First-principles data

| compound | symmetry | theory | bulk modulus [GPa] |
|---|---|---|---|
| Ag1 B3 Zr2 | R3m | r2SCAN | 163 |